{"formula": "amorphous Al61B39 oxide", "xc": "r²SCAN with HSE06's shift", "remark": "a learned potential made the glass", "theoretical Tauc gap [eV]": 6.298, "refractive index at 633 nm": 1.606}